Simulation summary

rev-vdW-DF2 predicts that the transition state for diffusion of F into the Ir(111) surface (1.7 F atoms/nm², between its most stable site on the surface and that 2.15 to 4.3 Å deep) (remark: the saddle leads to a state with a displaced host atom) has a h_F above the clean-surface top atomic plane of 0.13 Å, a shortest F–Ir distance of 2.09 Å and a net charge on fluorine (Bader partitioning) of -0.64 e.

rev-vdW-DF2 gives the transition state for diffusion of F into the Si-terminated C49-TiSi2(021) surface (axes a < c < b, 1.2 F atoms/nm², between its most stable site up to 2.37 Å deep and that 2.37 to 4.73 Å deep) (remark: the real surface would probably be partly covered by its own adatoms) a h_F above the clean-surface top atomic plane of -3.58 Å, a shortest F–Si distance of 1.70 Å, a shortest F–Ti distance of 2.03 Å and a net charge on fluorine (Bader partitioning) of -0.96 e.

rev-vdW-DF2 predicts that the transition state for diffusion of F into the Si-terminated IrSi(011) surface (axes b < a < c, the most weakly bound atom of an adsorbed layer of 5.1 F atoms/nm² (4 per cell), with the others left on the surface, between its most stable site on the surface and that up to 2.15 Å deep) has a h_F above the clean-surface top atomic plane of -2.00 Å, a shortest F–Si distance of 1.96 Å, a shortest F–Ir distance of 2.32 Å, a r(F···F) to the closest other F in the layer of 5.17 Å and a net charge on fluorine (Bader partitioning) of -0.78 e.

rev-vdW-DF2 gives the transition state for F diffusion into Pd(111) (the most weakly bound atom of an adsorbed layer of 5.0 F atoms/nm² (3 per cell), with the others left on the surface, between its most stable site on the surface and that 2.15 to 4.3 Å deep) (remark: the saddle leads to a state with a displaced host atom) a h_F above the clean-surface top atomic plane of -2.06 Å, a shortest F–Pd distance of 2.28 Å, a r(F···F) to the closest other F in the layer of 4.31 Å and a net charge on fluorine (Bader partitioning) of -0.64 e.